First-principles data

crystal & symmetry & system & functional & remark & result \\
\hline
wurtzite gallium nitride & P6$_3$mc & germanium–calcium complex (Ge$_{Ga}$–Ca$_{Ga}$), most stable configuration of each charge state & HSEsol & not checked against measurements & lowest principal value of the force dipole tensor at defect charge q = 0 (positive when it dilates the crystal) 10.6 eV; intermediate eigenvalue of the elastic dipole tensor in charge state 0 (positive for lattice expansion) 13.1 eV; largest principal value of the elastic dipole tensor in charge state 0 (positive for lattice expansion) 13.4 eV \\
atomic N adsorbed on β-Si3N4(0001) with 6.0 Si-H and 6.0 NH per nm² & - & coverage 0.67 per nm² & ωB97M-V//r2SCAN+rVV10 & not checked against measurements; at best metastable, as a reacted form is lower in r2SCAN+rVV10; a bond of the surface opens & adsorption energy E$_{ads}$ (negative = exothermic) -1.70 eV; adsorption energy E$_{ads}$, with ½ E(N$_2$) as the adsorbate reference 3.31 eV \\
alpha-cristobalite SiO$_2$ (101) surface carrying 4.9 × 10¹⁴ single silanols/cm² & - & band of the Si-O stretch of O bonded to Al and Si (mixed with the Al-O stretch of O bonded to Al and Si; one mode per cell) at the reacting site before the step Al-O-H* + Hf(NMe2)4 → Al-O-Hf(NMe2)3* + HNMe2 (earlier: AlMe3 monomer binds at O-H and loses Me as CH4, then H2O replaces the grafted group's Me with OH, releasing CH4 (twice)), A$_{cell}$ = 1.6 nm² & r2SCAN+rVV10 & not checked against measurements & IR intensity per cell with the field normal to the surface 58 km/mol \\
wurtzite-structure CdS (P6₃mc) with an Ga concentration of 1.2×10²¹ cm⁻³, i.e. 6.25% of the Cd replaced & - & periodically repeated neutral impurity, at the pure host's r2SCAN+rVV10 lattice constants, SOC not included & HSE06 on r2SCAN geometries & this method missed its lab check & optical effective mass of electrons m*$_{opt}$ 0.458 m0; intraband plasma frequency 1.94 eV \\
amorphous indium gallium zinc oxide with an atomic ratio of In:Ga:Zn = 1:1:2 & - & O atom (bonded to 2 In and 2 Zn; 2.90 Å from the defect) at an O vacancy with one H 3.4 Å away (charge -1; as H on metal; the missing O was bonded to 1 Ga and 3 Zn; the metals nearest to the vacant site are Zn at 1.5 Å, Ga at 1.6 Å, Zn at 2.8 Å, Zn at 3.3 Å and Zn at 3.4 Å) & DFT (r2SCAN) & not checked against measurements; a learned potential made the glass; metals trap two of the electrons, and in HSE06 such forms are almost never as stable as charge +1; without the cell's charged background, about 0.2 eV higher per unit of positive charge; with the core hole its sign may differ & O 1s binding energy shift without final-state effects, relative to the O average in the defect-free film 0.28 eV; initial-state O 1s core-level binding energy shift relative to the same atom in the defect-free structure 0.20 eV \\
N vacancy with 2 H atoms added near the interface between Al$_2$O$_3$ and Al$_{0.25}$Ga$_{0.75}$N(0001) & - & Ga-face Al$_{0.25}$Ga$_{0.75}$N(0001)/Al$_2$O$_3$, interface no. 1, 1.5 Å on the Al$_{0.25}$Ga$_{0.75}$N side & HISS & one site in one model; the defect moves or rebonds away from this site; includes a wider rearrangement of the stack; a lower state of another sort isn't counted; an unsure charge correction; its depth differs with its charge; not checked against measurements & total detachment energy of 2 H to free atoms at unchanged charge state +3 4.00 eV; binding energy relative to 2 free H atoms (positive if bound), Fermi level at mid-gap of Al$_{0.25}$Ga$_{0.75}$N 4.00 eV \\
bare Cu$_2$O (111) substrate & - & C atom (bonded to O and 2 C) of intact adsorbed hexafluoroacetylacetone (enol), θ = 0.81 nm⁻² & r2SCAN on r2SCAN+rVV10 geometries & another termination may be more stable; the surface is metastable, as it has a lower form; includes a rearrangement of the slab; at best metastable, as a reacted form is lower; less sure, as electrons probably drifted into a level that the hole pulls down & final-state Bader charge of C, including the core-hole charge -0.22 e; Bader electrons gained by the adsorbate upon core-hole creation (overestimates the charge transfer) 0.56 \\
amorphous indium gallium zinc oxide with an atomic ratio of In:Ga:Zn = 5:1:3 & - & In atom (bonded to 6 O; 3.92 Å from the defect) at an O vacancy (charge +2; the missing O was bonded to 2 In and 2 Zn; nearest metals In at 2.3 Å, In at 2.5 Å, Zn at 2.5 Å, Zn at 2.7 Å and Zn at 2.8 Å) & DFT (r2SCAN) & not checked against measurements; a learned potential made the glass; includes a lasting rearrangement of the glass; without the cell's charged background, about 0.2 eV higher per unit of positive charge; with the core hole its sign may differ & In 1s binding energy shift without final-state effects, relative to the In average in the defect-free film -0.23 eV; initial-state In 1s core-level binding energy shift relative to the same atom in the defect-free structure 0.43 eV \\
OsAl intermetallic & Pm$\bar{3}$m & vacancy-mediated zinc diffusion, Al-site substitutional–vacancy pair, vacancy also on the Al site & DFT (r2SCAN) & in the lowest pair an atom of Os has filled the Al vacancy and left its own site empty & QTAIM charge of Zn in the ground-state configuration 0.39 e; μ(Zn) in the lowest-energy state 0 μB; ΔV$_{rel}$ (ground state) -1.1 Å³; d$_{min}$(Zn-Os) in the lowest-energy configuration 2.59 Å; d$_{min}$(Zn-Al) in the lowest-energy configuration 2.91 Å \\
α-Al2O3 & R-3c & F on O's site next to Mg on Al's site, charge +1, spin 1/2, about C1 symmetry, nucleus: O with 4 Al at 1.86 to 2.01 Å, 2.62 Å from the atom with the most spin & hybrid DFT (HSE06) & HSE06, which gave the structure, may spread the hole too far & isotropic hyperfine parameter a for ¹⁷O -1.42 MHz; axial component of the ¹⁷O hyperfine tensor, (A∥ − A$_{iso}$)/2 -5.99 MHz; ¹⁷O C$_Q$ 2.27 MHz; η$_{EFG}$ 0.67; Voronoi spin population of the atom 0.031 electrons; net p-electron spin within the atom's projector augmented-wave sphere 0.029 electrons \\
interstitial H near the interface of amorphous HfO2 on amorphous SiO2 & - & 4.0 Å into the amorphous HfO2 from interface 1, bonded to 1 O at charge +2, bonded to 3 Hf at charge -1, Fermi level at the VBM of amorphous HfO2, against H2 molecules & DFT (r2SCAN) & one site in one model; not converged with the cell's size; not checked against measurements & ΔH$_f$ (q = +2) -1.80 eV \\
reaction TiF4* → TiF3* + F* on Al-terminated γ-TiAl(110) precovered with 8.8 CH3 per nm² & - & lateral cell area: 1.37 nm² & rev-vdW-DF2 & this method missed its lab check on clean surfaces' barriers; the surface itself rearranges; the layer rearranges into a higher form than its reference, and a lower one may exist; the layer has a lower arrangement that the search missed; the barrier may be too high, as the path starts above the reactants' lowest state; the search may have missed a lower arrangement of the layer; may include a further rebuilding of the surface; the layer is metastable & activation barrier relative to the adsorbed reactant 1.46 eV \\
a free-standing (-111) film of 6 cation layers cut from monoclinic (P21/c) HfO2 & - & with 2 H2O taken up on each face per 44 Å² cell & LDA on r2SCAN+rVV10 geometries & not checked against measurements; sensitive to the arrangement of H & absolute value of the vacuum-level discontinuity across the film 0.00 eV \\
reaction Al(EtCp)Cl* → AlCl* + (EtCp)* on Al-terminated NiAl(100) & - & - & harmonic transition-state theory on optB88-vdW//rev-vdW-DF2 & the same calculation in rev-vdW-DF2 missed its lab check on barriers; the barrier may be far too high, as the path may not begin at the reactant's lowest pose; no saddle, as the path falls straight to the products & 300 °C reverse rate constant per site at unit coverages, log10(k/s⁻¹) 0.6 \\
SiC & P63mc & Cl on C's site at the threading edge (a-type) dislocation, 4H polytype, Burgers vector 1/3⟨11-20⟩, line along [0001], glide plane (1-100), lowest core structure found, one defect per 10.1 Å of line & DFT (r2SCAN) & this method missed its lab check in Si; may not be converged with the cell's size; a better reconstructed core would probably bind less & defect–dislocation binding energy at E$_F$ = E$_V$ + 0.69 eV, positive for attraction 4.93 eV; defect–dislocation binding energy at E$_F$ = E$_V$ + 1.38 eV, positive for attraction 6.29 eV \\
diamond cubic silicon & - & chromium–gold complex (Cr$_{i}$–Au$_{Si}$), charge 0, spin 3/2, about C3v symmetry, nucleus: Si with 4 Si at 2.32 to 2.35 Å, 4.83 Å from the atom with the most spin, mean of 3 alike & PBEsol on HSE06 geometries & may be spin-contaminated; sensitive to the k-mesh; the isotropic part lacks core polarization & Si-29 contact hyperfine constant -12.0 MHz; A$_{dip}$(²⁹Si) (A∥ = A$_{iso}$ + 2A_dip) -0.81 MHz \\
HfZrO4 & Pc & W on Hf's site next to interstitial H, polar orthorhombic phase, Hf and Zr in alternate (001) planes, charge 0, spin 1/2, about C1 symmetry, nucleus: Zr with 7 O at 2.04 to 2.26 Å, 3.49 Å from the atom with the most spin & hybrid DFT (HSE06) & hardly checked against measurements for such a metal; the isotropic part is numerically unsure by about 3 MHz; the isotropic part lacks core polarization & zirconium-91 principal hyperfine coupling (smallest in magnitude) -8.39 MHz; A(⁹¹Zr) principal value (middle in magnitude) -9.20 MHz; largest-magnitude principal value of the ⁹¹Zr hyperfine tensor -9.98 MHz \\
reactant complex of the gas-phase ligand exchange W((CH3)3CN)2(N(CH3)2)2 + SiH2Cl2 → W((CH3)3CN)2(N(CH3)2)Cl + SiH2ClN(CH3)2 & - & multiplicity = 1 & ωB97X-D3(BJ) & - & Si–N distance (bond formed in the reaction) 2.02 Å; Mayer bond index of the Si-N bond that the reaction creates 0.60 \\
the reactant complex of the gas-phase protolysis BBr3 + CH3SH → BBr2SCH3 + HBr & - & singlet & ωB97X-D3(BJ) & - & H–Br distance (bond formed in the reaction) 3.14 Å; Mayer bond index of the H-Br bond that the reaction creates 0.00 \\
wurtzite-type GaN with calcium substituted on 4.17% and germanium on 4.17% of the cation sites & - & no applied stress, one quasirandom Ga$_{44}$Ca$_2$Ge$_2$N$_{48}$ supercell, single-domain homogeneous reversal by way of the h-BN-type structure & DFT (PBEsol) & not checked against measurements & barrier height for polarization switching 438.3 meV per formula unit; energy of the polarization-reversed state with respect to the starting state, for a fixed dopant arrangement 1.6 meV per formula unit; c-axis spontaneous polarization, half the polarization change on switching 131.8 μC cm⁻² \\
the aqueous cleavage of the Si-O bond of SiF3-OSiH3 (a cluster model of SiO2) by HF & - & 2 further explicit waters, etchant at 1 mol/L, associative path & ωB97M-V/C-PCM//B3LYP-D4 & this method missed its lab check; the change with temperature is unreliable & lg(k/s⁻¹) per bond from Eyring theory at 80 °C and c(etchant) = 1 mol/L 2.5 \\
clean (0001) surface of cobalt & - & C atom (bonded to 2 H and C, and to 2 Co of the surface; one of 2 alike) of intact adsorbed C2H4, θ = 1.19 nm⁻² & RPBE ΔSCF on r2SCAN+rVV10 geometries & not checked against measurements & C 1s binding energy shift with respect to C bound to 2 H and another C in gaseous C$_2$H$_4$ (adsorbate-free surface's work function added) -1.87 eV \\
a Si vacancy near the interface of HfO2/SiO2 on Si(001) & - & 3.0 Å into the Si from interface 1, the upper (001) face of Si against SiO2, at a site bonded to 4 Si & hybrid DFT (HSE06) & one site in one model; a nearby site is lower; a lower state of another sort isn't counted; not converged with the cell's size; this method missed its lab check & trap energy E$_T$ − E$_V$ for the -1/-2 transition, referenced to the Si valence band 0.95 eV; (-1/-2) charge transition level below the CBM of Si 0.17 eV; thermodynamic transition level ε(-1/-2) relative to the valence band maximum of amorphous SiO$_2$ 4.91 eV; trap level (-1/-2) below E$_C$ of a-SiO$_2$ 2.56 eV; thermodynamic transition level ε(-1/-2) relative to the valence band maximum of amorphous HfO$_2$ 4.16 eV; trap level (-1/-2) below E$_C$ of a-HfO$_2$ 1.40 eV \\
silicon dangling bond backed by one germanium, one oxygen and one silicon atom near the interface of HfO$_2$/SiO$_2$ on Si$_{0.5}$Ge$_{0.5}$(001) strained to the silicon lattice & - & 0.7 Å into the Si0.5Ge0.5 from interface 1, the upper (001) face of Si0.5Ge0.5 against SiO2, total charge 0, reaction: Si• + H2 → Si-H + H & hybrid DFT (HSE06) & one path at one site in one model; this method missed its lab check & total-energy change from separated reactants to separated products 1.01 eV \\